DFT results

near-interface Ge dangling bond backed by three Ge, GeO2 on Ge(001), 1.5 Å into the Ge from interface 2, total charge 0, reaction: Ge• + NH3 → Ge-NH2 + H | LC-ωPBE (remark: one path at one site in one model; the bonds that change differ from those named; the released atom ends up bonded, not free; an end point may not be fully relaxed; may include a change elsewhere in the stack; not checked against measurements) | forward barrier 0.94 eV | reverse barrier 1.52 eV | reaction energy (final less initial state) -0.58 eV
Zn_3 supported on CH3-passivated Si(111), every top-layer Si atom capped by a single CH3, lowest-energy structure found, unreacted with the surface | GGA-PBEsol (remark: the same calculation in r2SCAN+rVV10 missed its lab check; may include a change of the surface itself) | binding energy per atom against isolated adatoms (positive if bound) 0.20 eV | energy to detach one atom as an isolated adatom 0.46 eV | energy per atom relative to the bulk metal 1.34 eV | binding energy per atom against free atoms (positive if bound) 0.24 eV
gallium monoarsenide (GaAs) (F-43m, no. 216), ordered alloy with phosphorus at a site fraction x = 1/8 on the arsenic sublattice, F-43m Ga8As7P simulation cell, zero net charge | r²SCAN (remark: good to about 1 Å³) | volume change per P atom (from the pure host) -5.4 Å³
an extra La atom in amorphous SiO2 of low density, charge +1, mean over cells' lowest sites | r²SCAN (remark: the glass is a bond-switching model) | Bader charge of La 2.25 e | net spin moment 0.0 μB
amorphous In-Zn mixed oxide with a molar In-to-Zn ratio of 1:3, Zn atom (bonded to 4 O; 3.12 Å from the defect) at an O vacancy holding one H (charge -1; as H on metal; the missing O was bonded to 1 In and 3 Zn; nearest metals Zn at 1.5 Å, Zn at 1.9 Å, In at 2.2 Å, Zn at 2.7 Å and Zn at 2.9 Å) | r²SCAN (remark: not checked against measurements; a learned potential made the glass; it may ionize in a larger cell; metals trap two of the electrons, and in HSE06 such forms are almost never as stable as charge +1; without the cell's charged background, about 0.2 eV higher per unit of positive charge; with the core hole its sign may differ) | initial-state Zn 1s binding-energy shift (relative to its element's mean in the defect-free film) -0.06 eV | initial-state Zn 1s binding-energy shift (relative to the same atom without the defect) -0.32 eV
an N vacancy with added H near the interface of Si3N4 on the polar faces of GaN, 1.2 Å into the amorphous Si3N4 from interface 1, the Ga face, (0001), of GaN against Si3N4 | r²SCAN (remark: one site in one model; the passivant doesn't stay bonded at the defect; the same calculation in HSE06 missed its lab check) | transition level above valence band of GaN (+2/0) 1.50 eV
baddeleyite (zirconium(IV) oxide), gold on the zirconium site (Au_Zr), charge -2, spin 1/2, about C1 symmetry, nucleus: Zr with 7 O at 2.00 to 2.28 Å, 3.67 Å from the atom with the most spin | DD-PBE0 on HSE06 geometries (remark: hardly checked against measurements for such a metal; the isotropic part lacks core polarization) | axial ⁹¹Zr hyperfine coupling b (A∥ = a + 2b) -0.91 MHz
aluminum-doped Hf0.25Zr0.75O2 in the polar Pca2_1 phase, Al on 6.25% of cation sites with compensating V_O on 1.56% of O sites, fully relaxed, single Zr23Hf7Al2O63 SQS | GGA-PBEsol | mean static permittivity (at fixed strain) 29.2 | static permittivity along the long axis a (at fixed strain) 22.0 | static permittivity along b (at fixed strain) 28.8 | static permittivity along the polar axis c (at fixed strain) 36.9